{"compound": "pristine NiAl(110)", "system": "ordered monolayer of the phosphonic acid C4H11O3P (R-PO(OH)2 → RPO3H* + ½ H2, R = butyl), coverage 4.33 molecules nm⁻², 1 per surface cell", "method": "BEEF-vdW on rev-vdW-DF2 geometries", "remark": "this kind of calculation missed its lab check; such changes were mostly too negative", "change in work function on coating [eV]": -1.86}
{"compound": "bare Al(111)", "system": "ordered monolayer of the sulfonic acid C8H18O3S (R-SO3H → RSO3* + ½ H2, R = octyl), 3.63 molecules per nm², 1 per cell", "method": "r2SCAN+rVV10 on rev-vdW-DF2 geometries", "remark": "this kind of calculation missed its lab check; such changes were mostly too negative; a thicker slab binds a little more weakly", "change in work function on coating [eV]": -0.91}
{"compound": "bare RuAl(110)", "system": "ordered monolayer of the carboxylic acid C12H24O3 (R-COOH → RCOO* + ½ H2, R = 11-hydroxyundecyl), 3.99 molecules per nm², 1 per cell", "method": "optB88-vdW on rev-vdW-DF2 geometries", "remark": "this kind of calculation missed its lab check; r2SCAN+rVV10's magnetism here may be an artefact; such changes were mostly too negative; noisy by about 0.05 eV", "change in work function on coating [eV]": -1.03}
{"compound": "clean rhodium (111) surface", "system": "ordered monolayer of the thiol C11H24OS (R-SH → RS* + ½ H2, R = 11-hydroxyundecyl), coverage 5.36 molecules nm⁻², 1 per surface cell", "method": "optB88-vdW on rev-vdW-DF2 geometries", "remark": "this kind of calculation missed its lab check; such changes were mostly too negative; noisy by about 0.05 eV", "change in work function on coating [eV]": -2.21}
{"compound": "clean silver (111) surface", "system": "ordered monolayer of the carboxylic acid C12H24O3 (R-COOH → RCOO* + ½ H2, R = 11-hydroxyundecyl), coverage 3.97 molecules nm⁻², 2 per surface cell", "method": "r2SCAN+rVV10 on rev-vdW-DF2 geometries", "remark": "this kind of calculation missed its lab check; such changes were mostly too negative", "change in work function on coating [eV]": -0.45}
{"compound": "clean nickel (111) surface", "system": "ordered monolayer of the thiol C11H25NS (R-SH → RS* + ½ H2, R = 11-aminoundecyl), coverage 3.85 molecules nm⁻², 1 per surface cell", "method": "optB88-vdW on rev-vdW-DF2 geometries", "remark": "this kind of calculation missed its lab check; such changes were mostly too negative; noisy by about 0.05 eV", "change in work function on coating [eV]": -2.37}
{"compound": "pristine (001) facet of monoclinic-phase HfO2", "system": "ordered monolayer of the carboxylic acid C8H8O2 (R-COOH → RCOO* + H*, R = benzyl, H* on a surface anion), coverage 3.79 molecules nm⁻², 2 per surface cell", "method": "BEEF-vdW on rev-vdW-DF2 geometries", "remark": "this kind of calculation missed its lab check; such changes were mostly too negative; the surface may rebuild to a lower form; includes a rearrangement of the surface", "change in work function on coating (the step in the vacuum level, with no band bending) [eV]": -1.57}
{"compound": "unpassivated (10-10) face of wurtzite ZnO", "system": "ordered monolayer of the sulfonic acid C4H10O3S (R-SO3H → RSO3* + H*, R = butyl, H* on a surface anion), coverage 3.98 molecules nm⁻², 2 per surface cell", "method": "r2SCAN+rVV10 on rev-vdW-DF2 geometries", "remark": "this kind of calculation missed its lab check; such changes were mostly too negative", "change in work function on coating (the step in the vacuum level, with no band bending) [eV]": -0.57}
{"compound": "bare tetragonal SrTiO3(001), TiO2-ended", "system": "ordered monolayer of the alcohol C18H38O (R-OH → RO* + H*, R = octadecyl, H* on a surface anion), coverage 3.3 molecules nm⁻², 1 per surface cell", "method": "optB88-vdW on rev-vdW-DF2 geometries", "remark": "this kind of calculation missed its lab check; such changes were mostly too negative", "change in work function on coating (the step in the vacuum level, with no band bending) [eV]": -0.66}
{"compound": "bare GaN(10-10)", "system": "ordered monolayer of the sulfonic acid C6H6O3S (R-SO3H → RSO3* + H*, R = phenyl, H* on a surface anion), 4.06 molecules per nm², 2 per cell", "method": "r2SCAN+rVV10 on rev-vdW-DF2 geometries", "remark": "this kind of calculation missed its lab check; such changes were mostly too negative", "change in work function on coating (the step in the vacuum level, with no band bending) [eV]": -1.16}
{"compound": "clean tantalum (110) surface", "system": "ordered monolayer of the alkyne C6H10 (R-C≡CH → RCC* + ½ H2, R = butyl), coverage 5.21 molecules nm⁻², 2 per surface cell", "method": "r2SCAN+rVV10 on rev-vdW-DF2 geometries", "remark": "this kind of calculation missed its lab check; such changes were mostly too negative", "change in work function on coating [eV]": -0.99}
{"compound": "bare rutile TiO2(110)", "system": "ordered monolayer of the sulfonic acid C12H26O3S (R-SO3H → RSO3* + H*, R = dodecyl, H* on a surface anion), 2.61 molecules per nm², 1 per cell", "method": "optB88-vdW on rev-vdW-DF2 geometries", "remark": "this kind of calculation missed its lab check; sensitive to the slab's thickness; such changes were mostly too negative", "change in work function on coating (the step in the vacuum level, with no band bending) [eV]": -0.69}